First-principles data

trigonal CaBiAsO6 (P312)
functional: vdW-DF3-opt2
electron effective mass: 0.41 m_0

C3I3As3 (R-3c), at 3 GPa
functional: rVV10
electron effective mass: 0.53 m_0

monoclinic Cs2NiIClBr2 (Pm)
functional: DFT-PBEsol
remark: doubtful
electron effective mass: 1.22 m_0

O3-LiCrO2, +1.6% axial strain along [0001] at fixed cross-section
functional: DFT (r2SCAN)
remark: not the ground state
electron effective mass: 1.20 m_0

Cs2NaCoC6N6 (Fm-3m)
functional: DFT-PBEsol
remark: doubtful: two programs disagree under PBEsol
electron effective mass: 6.16 m_0

tetragonal Zr3TiO8 (I-42m), +1.6% isotropic strain within the (001) plane
functional: hybrid DFT (HSE06)
remark: doubtful
electron effective mass: 1.50 m_0

monoclinic FeNbO4 (P2/c), +2% biaxial strain in the (001) plane, other dimensions held
functional: DFT-PBEsol
electron effective mass: 2.54 m_0

triclinic CuV2O6 (P-1), uniaxial [001] strain of +2%
functional: HISS
remark: doubtful
electron effective mass: 2.33 m_0